DFT results

- Sc₃Co₂Pt (space group P4/mmm, tetragonal): r²SCAN+SOC μ_orb of Co (spins ∥ [110]) 0.046 μB, μ_orb of Pt (spins ∥ [110]) 0.020 μB
- Pd₄Cu (space group I4/mmm, tetragonal): r²SCAN+SOC μ_orb of Cu (spins ∥ [110]) 0.002 μB
- KCrO₂ (space group R3̄m, rhombohedral): r²SCAN+SOC m_orb(Cr) for M ∥ c -0.025 μB
- RhPd₁₂Ag₃ (space group P4/mmm, tetragonal): r²SCAN+SOC m_orb(Rh) for M ∥ c 0.124 μB, μ_orb of Rh (spins ∥ [110]) 0.126 μB